DFT results

Co3Ga2Sn2 [No. 71], (100) face by r2SCAN meta-GGA => workfunction 4.55 eV